Computed values

| compound | system | theory | remark | through-thickness electric field in the film (positive along P, negative against it) [MV/cm] |
|---|---|---|---|---|
| short-circuited Mo(110)/HfO$_2$(001)/Mo(110) capacitor with a polar Pca2_1 film | 8 cation planes thick, bcc Mo strained to fit the film, abrupt single-domain model, polarization counted from cubic fluorite, with 1/2 H added for each outermost cation at its top interface, polarized toward the top interface | TASK on r2SCAN+rVV10 geometries | not checked against measurements | 1.9 |
| capacitor stack at 0 V (film: wurtzite Al$_{0.67}$Sc$_{0.33}$N (0001), both electrodes: Ru (0001)) | 10 cation planes thick, ordered alloy with zigzag chains of the rarer cation, hcp Ru strained to fit the film, abrupt single-domain model | RPBE on r2SCAN+rVV10 geometries | not checked against measurements | 1.4 |
| a shorted capacitor of polar (Pca21) Hf0.5Zr0.5O2 (001) between N-ended TiN(111) electrodes | 8 cation planes thick, ordered alloy, rock-salt TiN strained to fit the film, abrupt single-domain model, polarization counted from cubic fluorite | PBEsol on r2SCAN+rVV10 geometries | not checked against measurements; an electrode reconstructed | 8.3 |
| a shorted capacitor of polar (Pca21) ZrO2 (001) between W(110) electrodes | 8 cation planes thick, bcc W strained to fit the film, abrupt single-domain model, polarization counted from cubic fluorite, with 1/2 O added for each outermost cation at its top interface, polarized toward the top interface | r2SCAN+rVV10 | not checked against measurements | -1.5 |
| tetragonal P4mm PbTiO$_3$(001) ferroelectric capacitor with Pt(001) electrodes under short-circuit boundary conditions | 17 cation planes thick, ending in PbO, fcc Pt strained to fit the film, abrupt single-domain model, with Ba in place of all the outermost cations at its top interface, polarized toward the top interface | PBEsol on r2SCAN+rVV10 geometries | not checked against measurements; carriers spilled into the film in r2SCAN+rVV10, so barriers and fields reflect a pinned band edge, not the interface | -3.4 |
| shorted thin-film capacitor of wurtzite-structured Al$_{0.67}$Sc$_{0.33}$N(0001) with Ti-terminated TiN(111) as top and bottom electrodes | 8 cation planes thick, ordered alloy with zigzag chains of the rarer cation, rock-salt TiN strained to fit the film, single domain, with 1/3 F added for each outermost cation at its top interface, polarized toward the top interface | RPBE on r2SCAN+rVV10 geometries | not checked against measurements; the electrode is strained by up to 5.6% | 3.6 |
| short-circuited Rh(110)/Hf$_{0.5}$Zr$_{0.5}$O$_2$(001)/Rh(110) capacitor with a polar Pca2_1 film | 8 cation planes thick, ordered alloy, fcc Rh strained to fit the film, abrupt single-domain model, polarization counted from cubic fluorite | PBEsol on r2SCAN+rVV10 geometries | not checked against measurements | 2.2 |
| short-circuited Ru(0001)/Hf$_{0.5}$Zr$_{0.5}$O$_2$(111)/Ru(0001) capacitor with a polar Pca2_1 film | 6 cation planes thick, ordered alloy, hcp Ru strained to fit the film, abrupt single-domain model, polarization counted from cubic fluorite, with Ta in place of the metal of the electrode's first plane at its top interface, polarized toward the top interface | LDA on r2SCAN+rVV10 geometries | not checked against measurements; the film became distorted at an interface | -3.2 |
| short-circuited Re(0001)/Hf$_{0.5}$Zr$_{0.5}$O$_2$(001)/Re(0001) capacitor with a polar Pca2_1 film | 8 cation planes thick, ordered alloy, hcp Re strained to fit the film, abrupt single-domain model, polarization counted from cubic fluorite | r2SCAN+rVV10 | not checked against measurements; the electrode is strained by up to 5.5% | 5.2 |
| shorted MIM structure with TiN(001) plates and a (001)-oriented P4mm PbZr$_{0.5}$Ti$_{0.5}$O$_3$ insulator | 16 cation planes thick, ending in (Zr,Ti)O2 below and PbO above, ordered alloy, rock-salt TiN strained to fit the film, abrupt single-domain model, polarized toward the top interface | TASK on r2SCAN+rVV10 geometries | not checked against measurements; the electrode is strained by up to 5.5%; sensitive to spin | 0.1 |
| a shorted capacitor of polar (Pca21) ZrO2 (001) between Mo(110) electrodes | 8 cation planes thick, bcc Mo strained to fit the film, abrupt single-domain model, polarization counted from cubic fluorite, with 1 O added for each outermost cation at its top interface, polarized away from the top interface | TASK on r2SCAN+rVV10 geometries | not checked against measurements | -2.3 |
| ferroelectric orthorhombic (Pca2_1) Hf$_{0.5}$Zr$_{0.5}$O$_2$(001) sandwiched between short-circuited Si-terminated CoSi$_2$(001) electrodes | 8 cation planes thick, ordered alloy, fluorite-type CoSi2 strained to fit the film, abrupt single-domain model, polarization counted from cubic fluorite, with 1/2 O removed for each outermost cation at its top interface, polarized away from the top interface | LDA on r2SCAN+rVV10 geometries | not checked against measurements; the electrode is strained by up to 5.1% | -0.7 |
| a shorted capacitor of wurtzite Al0.67Sc0.33N (0001) between W(110) electrodes | 8 cation planes thick, ordered alloy with zigzag chains of the rarer cation, bcc W strained to fit the film, abrupt single-domain model, with 1/3 N added for each outermost cation at its top interface, polarized away from the top interface | RPBE on r2SCAN+rVV10 geometries | not checked against measurements | 1.4 |
| shorted metal-ferroelectric-metal structure of Pca2_1 Hf$_{0.5}$Zr$_{0.5}$O$_2$(001) with Ta-terminated TaN(111) as top and bottom electrodes | 8 cation planes thick, ordered alloy, rock-salt TaN strained to fit the film, abrupt single-domain model, polarization counted from cubic fluorite, with 1/2 O removed and 1/2 N added for each outermost cation at its top interface, polarized toward the top interface | LDA on r2SCAN+rVV10 geometries | not checked against measurements; an electrode reconstructed; a band edge is near the Fermi level in r2SCAN+rVV10, so carriers may spill into the film | -3.1 |
| a shorted capacitor of wurtzite Al0.67Sc0.33N (0001) between Mo(110) electrodes | 8 cation planes thick, ordered alloy with zigzag chains of the rarer cation, bcc Mo strained to fit the film, single domain, with In in place of all the outermost cations at its top interface, polarized toward the top interface | RPBE on r2SCAN+rVV10 geometries | not checked against measurements; an interface reacted | 1.1 |
| short-circuited W(110)/HfO$_2$(001)/W(110) capacitor with a polar Pca2_1 film | 8 cation planes thick, bcc W strained to fit the film, abrupt single-domain model, polarization counted from cubic fluorite, with 1/2 O removed and 1/2 N added for each outermost cation at its top interface, polarized away from the top interface | TASK on r2SCAN+rVV10 geometries | not checked against measurements | 3.3 |
| shorted capacitor of wurtzite AlN (0001) on Pt(111) and under Ti-ended TiN(111) | 8 cation planes thick, fcc Pt and rock-salt TiN strained to fit the film, abrupt single-domain model, polarized away from the top interface | TASK on r2SCAN+rVV10 geometries | not checked against measurements | 9.4 |
| tetragonal (P4mm) KNbO$_3$(001) sandwiched between LaO-terminated LaNiO$_3$(001) electrodes under short-circuit conditions | 17 cation planes thick, ending in NbO2, cubic perovskite LaNiO3 strained to fit the film, started as one domain, polarity named as it started | RPBE on r2SCAN+rVV10 geometries | not checked against measurements; the film split into two opposed domains, so its polarization and field are only means; sensitive to the k-mesh; carriers spilled into the film in r2SCAN+rVV10, so barriers and fields reflect a pinned band edge, not the interface; rough, as the potential in the film isn't linear | -0.1 |
| a shorted capacitor of wurtzite Zn0.67Mg0.33O (0001) between Rh(111) electrodes | 8 cation planes thick, ordered alloy with zigzag chains of the rarer cation, fcc Rh strained to fit the film, abrupt single-domain model | r2SCAN+rVV10 | not checked against measurements; a band edge is near the Fermi level in r2SCAN+rVV10, so carriers may spill into the film | 3.1 |
| NbN(110)/Pca2_1-Hf$_{0.5}$Zr$_{0.5}$O$_2$(001)/NbN(110) heterostructure under short-circuit boundary conditions | 8 cation planes thick, ordered alloy, rock-salt NbN strained to fit the film, abrupt single-domain model, polarization counted from cubic fluorite | PBEsol on r2SCAN+rVV10 geometries | not checked against measurements | -8.0 |
| tetragonal P4mm PbZr$_{0.5}$Ti$_{0.5}$O$_3$(001) ferroelectric capacitor with Al(001) electrodes under short-circuit boundary conditions | 16 cation planes thick, ending in (Zr,Ti)O2 below and PbO above, ordered alloy, fcc Al strained to fit the film, abrupt single-domain model, polarized toward the top interface | RPBE on r2SCAN+rVV10 geometries | not checked against measurements; an electrode reconstructed; carriers spilled into the film in r2SCAN+rVV10, so barriers and fields reflect a pinned band edge, not the interface | 2.7 |
| capacitor stack at 0 V (film: wurtzite AlN (0001), both electrodes: Ru (0001)) | 8 cation planes thick, hcp Ru strained to fit the film, abrupt single-domain model, with 1/3 N removed for each outermost cation at its top interface, polarized toward the top interface | RPBE on r2SCAN+rVV10 geometries | not checked against measurements; a band edge may be pinned at the Fermi level | -13.0 |
| ferroelectric orthorhombic (Pca2_1) HfO$_2$(001) sandwiched between short-circuited Co-terminated CoSi$_2$(001) electrodes | 8 cation planes thick, fluorite-type CoSi2 strained to fit the film, abrupt single-domain model, polarization counted from cubic fluorite | PBEsol on r2SCAN+rVV10 geometries | not checked against measurements; the electrode is strained by up to 5.6% | 8.7 |
| tetragonal (P4mm) PbZr$_{0.5}$Ti$_{0.5}$O$_3$(001) sandwiched between SrO-terminated SrVO$_3$(001) electrodes under short-circuit conditions | 17 cation planes thick, ending in (Zr,Ti)O2, ordered alloy, cubic perovskite SrVO3 strained to fit the film, abrupt single-domain model | r2SCAN+rVV10 | not checked against measurements; sensitive to spin; carriers spilled into the film in r2SCAN+rVV10, so barriers and fields reflect a pinned band edge, not the interface | -5.9 |
| tetragonal P4mm BaTiO$_3$(001) ferroelectric capacitor with Pt(001) electrodes under short-circuit boundary conditions | 25 cation planes thick, ending in BaO, fcc Pt strained to fit the film, abrupt single-domain model | LDA on r2SCAN+rVV10 geometries | not checked against measurements | 0.8 |
| a shorted capacitor of polar (Pca21) HfO2 (111) between Ru(0001) electrodes | 6 cation planes thick, hcp Ru strained to fit the film, abrupt single-domain model, polarization counted from cubic fluorite, with 1 O removed for each outermost cation at its top interface, polarized toward the top interface | RPBE on r2SCAN+rVV10 geometries | not checked against measurements | -2.3 |
| shorted metal-ferroelectric-metal structure of Pca2_1 Hf$_{0.5}$Zr$_{0.5}$O$_2$(001) with O-terminated IrO$_2$(100) as top and bottom electrodes | 8 cation planes thick, ordered alloy, rutile IrO2 strained to fit the film, abrupt single-domain model, polarization counted from cubic fluorite, with 1/2 N added for each outermost cation at its top interface, polarized away from the top interface | r2SCAN+rVV10 | not checked against measurements; an electrode reconstructed | -7.7 |
| short-circuited Mo(110)/Hf$_{0.5}$Zr$_{0.5}$O$_2$(001)/Mo(110) capacitor with a polar Pca2_1 film | 8 cation planes thick, ordered alloy, bcc Mo strained to fit the film, abrupt single-domain model, polarization counted from cubic fluorite, with Ta in place of all the outermost cations and 1/2 O added for each outermost cation at its top interface, polarized toward the top interface | LDA on r2SCAN+rVV10 geometries | not checked against measurements | -0.9 |
| short-circuited capacitor of tetragonal P4mm PbZr$_{0.5}$Ti$_{0.5}$O$_3$(001) with Ni-terminated NiAl(001) electrodes | 16 cation planes thick, ending in (Zr,Ti)O2 below and PbO above, ordered alloy, CsCl-type NiAl strained to fit the film, abrupt single-domain model, polarized toward the top interface | RPBE on r2SCAN+rVV10 geometries | not checked against measurements | -2.0 |
| a shorted capacitor of polar (Pca21) Hf0.5Zr0.5O2 (001) between RuAl(110) electrodes | 8 cation planes thick, ordered alloy, CsCl-type RuAl strained to fit the film, abrupt single-domain model, polarization counted from cubic fluorite, with 1/2 O removed and 1/2 N added for each outermost cation at its top interface, polarized away from the top interface | PBEsol on r2SCAN+rVV10 geometries | not checked against measurements | 0.1 |
| shorted metal-ferroelectric-metal structure of Pca2_1 Hf$_{0.5}$Zr$_{0.5}$O$_2$(001) with N-terminated MoN(0001) as top and bottom electrodes | 8 cation planes thick, ordered alloy, NiAs-type MoN strained to fit the film, abrupt single-domain model, polarization counted from cubic fluorite | TASK on r2SCAN+rVV10 geometries | not checked against measurements; the electrode is strained by up to 8.1%; an electrode reconstructed | 4.3 |
| a shorted capacitor of wurtzite ZnO (0001) between Ti(0001) electrodes | 8 cation planes thick, hcp Ti strained to fit the film, single domain | r2SCAN+rVV10 | not checked against measurements; an electrode reconstructed; an interface reacted; carriers spilled into the film in r2SCAN+rVV10, so barriers and fields reflect a pinned band edge, not the interface | 3.9 |